At the the RPA on a reaction (on r2SCAN's orbitals) level, CaMg4Te5 (I4/mmm, tetragonal) (reaction: release_Te) shows an energy needed to release solid Te (RPA) of 2.05 eV per Te atom.